Simulation summary

compound & space group & theory & energy of formation [eV/atom] \\
\hline
hexagonal CoRh$_6$Mn & P$\bar{6}$m2 & MACE-MPA-0 (machine-learned potential) & -0.03 \\
rhombohedral PbZn$_2$GeO$_6$ & R3 & MACE-MPA-0 (machine-learned potential) & -1.41 \\